Crystal	System	Functional	Remark	High-frequency dielectric constant perpendicular to the c axis	High-frequency dielectric constant parallel to the c axis
wurtzite AlN with Zn on 16.7% of the cation sites and Hf on 16.7% of the cation sites	(0001) film at +1% biaxial strain, one quasi-random Al32Zn8Hf8N48 cell	r²SCAN+rVV10	this method missed its lab check	5.07	5.29